Calculated properties

| Formula | Symmetry | System | Method | Mean electron mass [electron masses] |
|---|---|---|---|---|
| NaSrP | P-62m | at the lattice parameters of NaBaP | LDA | 0.13 |